Computed values

harmonic transition-state theory on optB88-vdW//rev-vdW-DF2 run on the reaction Ru(C2H4)Cp(CO)2* → RuCp(CO)2* + C2H4* on Ru(10-11) (remark: the same calculation in rev-vdW-DF2 missed its lab check on barriers; a ligand is bound by another atom than usual; DFT didn't follow the whole path) finished: lg(k_fwd/s⁻¹) at 200 °C = 6.4, lg(k_fwd/s⁻¹) at 300 °C = 7.5, lg(k_fwd/s⁻¹) at 400 °C = 8.3
harmonic transition-state theory on optB88-vdW//rev-vdW-DF2 run on dissociation of adsorbed SiHCl3 into adsorbed SiHCl2 and Cl on Rh(211) (remark: the same calculation in rev-vdW-DF2 missed its lab check on barriers; it probably has a faster way to split; the saddle is mainly another motion than the bond's breaking; further bonds break past the saddle) finished: lg(k_fwd/s⁻¹) at 200 °C = 12.1, lg(k_fwd/s⁻¹) at 300 °C = 12.2, lg(k_fwd/s⁻¹) at 400 °C = 12.3, base-10 logarithm of the per-site reverse rate constant in s⁻¹ at 300 °C and unit coverages = -3.5, log10 of the reactive sticking coefficient at 300 °C = 0.0
harmonic transition-state theory on optB88-vdW//rev-vdW-DF2 run on Mo(C6H6)2* → Mo(C6H6)* + C6H6* on Mo(110) precovered with 4.6 H atoms/nm², in-plane cell area 1.75 nm² (remark: the same calculation in rev-vdW-DF2 missed its lab check on clean surfaces' barriers; a lower path, on which other bonds change too, may exist; the path may rise further; only an estimate, as no saddle converged; may be too fast, as any rise to the separated fragments isn't counted) finished: lg(k_fwd/s⁻¹) at 200 °C = 0.4, lg(k_fwd/s⁻¹) at 300 °C = 2.4, lg(k_fwd/s⁻¹) at 400 °C = 3.9
harmonic transition-state theory on RPBE//rev-vdW-DF2 run on F–Si bond scission of SiF* to F* + Si* over Ir(211) finished: lg(k_fwd/s⁻¹) at 200 °C = -7.4, lg(k_fwd/s⁻¹) at 300 °C = -3.9, lg(k_fwd/s⁻¹) at 400 °C = -1.3, base-10 logarithm of the per-site reverse rate constant in s⁻¹ at 300 °C and unit coverages = 7.0
harmonic transition-state theory on optB88-vdW//rev-vdW-DF2 run on dissociation of adsorbed Ti(CH3)Cl3 into adsorbed Ti(CH3)Cl2 and an adsorbed Cl atom on Al-terminated γ-TiAl(110) (remark: the same calculation in rev-vdW-DF2 missed its lab check on barriers) finished: lg(k_fwd/s⁻¹) at 200 °C = 7.9, lg(k_fwd/s⁻¹) at 300 °C = 8.9, lg(k_fwd/s⁻¹) at 400 °C = 9.6, base-10 logarithm of the per-site reverse rate constant in s⁻¹ at 300 °C and unit coverages = 12.1, log10 of the reactive sticking coefficient at 300 °C = 0.0